First-principles data

* O vacancy with added N near the interface of orthorhombic Hf0.5Zr0.5O2(100) on amorphous SiO2, in o-Hf₀.₅Zr₀.₅O₂, 0.3 Å away from interface 1: TASK (remark: one site in one model; includes a wider rearrangement of the stack; the same calculation in HSE06 missed its lab check) ε(+3/0) − E_VBM (orthorhombic Hf₀.₅Zr₀.₅O₂) 1.58 eV, ε(+3/-1) − E_VBM (orthorhombic Hf₀.₅Zr₀.₅O₂) 1.52 eV